| Crystal | Space group | System | Method | Remark | Result |
|---|---|---|---|---|---|
| As₃Sb₄ | R3̄m, rhombohedral | - | r²SCAN+rVV10 | - | net spin moment 0.00 μB/atom |
| NbNiO₃ | P1̄, triclinic | temperature: 300, mass of: Nb, mass: 180.9 | Boltzmann equation in r²SCAN+U, with Nb's mass set to 180.9 | without scattering by spins | Tr(κ_ph)/3 at room temperature from the phonon Boltzmann equation at the r2SCAN+U level, with one atomic species assigned a different mass 8.82 W m-1 K-1; largest eigenvalue of the κ_l tensor at room temperature (Peierls–Boltzmann equation, r2SCAN+U, mass of one species rescaled) 9.54 W m-1 K-1; lattice thermal conductivity along the least conductive direction at room temperature (BTE, r2SCAN+U, atomic mass of one element modified) 8.02 W m-1 K-1; r²SCAN+U Boltzmann-transport phonon thermal conductivity anisotropy factor (maximum/minimum) at room temperature with one element's atomic mass altered 1.19; average κ_L without isotope scattering at room temperature (r2SCAN+U BTE, one element's mass changed) 8.86 W m-1 K-1; a-axis lattice thermal conductivity at room temperature (BTE, r2SCAN+U, atomic mass of one element modified) 9.43 W m-1 K-1 |
| Al₈Mn₄Sm | I4/mmm, tetragonal | - | r2SCAN | - | enthalpy of formation -0.36 eV/atom |
| Mn2As | P4/nmm | - | r2SCAN | - | crystal density 6.52 g/cm3; decomposition energy ΔE_d (compound minus competing phases) -3 meV per atom; cohesive energy of the solid 3.47 eV/atom; density of states at the Fermi level 0.42 per eV per atom |
| CoMgO₂ | P2₁/m, monoclinic | - | r²SCAN+U | - | G-modulus 104 GPa; Young's modulus E 261 GPa |
| Ge₇Ru₃ (211) surface | Im3̄m, cubic | - | r2SCAN | - | workfunction 4.57 eV |
| defect chalcopyrite CdGa₂S₄ | I4̄, tetragonal | element: Cd | r²SCAN, harmonic | - | 1D u_rms(Cd) at 298 K (r2SCAN) 0.122 angstrom |
| N₂SeTh₂ | P3̄m1, trigonal | - | r2SCAN | - | enthalpy of formation -2.20 eV/atom |